Crystal & Symmetry & Functional & Result \\
\hline
triclinic Fr$_{2}$In$_{2}$Te$_{6}$O$_{16}$ & P-1 & DFT-r2SCAN & average Bader charge of Fr 0.92 e; average Bader charge of In 2.06 e; average Bader charge of Te 2.32 e; average Bader charge of O -1.24 e \\
monoclinic PuLiNaCl$_{5}$ & C2/c & r²SCAN+U & average Bader charge of Na 0.91 e; average Bader charge of Li 0.90 e; average Bader charge of Pu 2.08 e; average Bader charge of Cl -0.78 e \\
tetragonal GaNi$_{14}$P & P4/mmm & DFT-r2SCAN & average Bader charge of Ni 0.00 e; average Bader charge of Ga 0.44 e; average Bader charge of P -0.39 e \\
NaNb2O4(PO4) & P212121 & DFT-r2SCAN & average Bader charge of Na 0.90 e; average Bader charge of Nb 2.94 e; average Bader charge of P 3.90 e; average Bader charge of O -1.34 e \\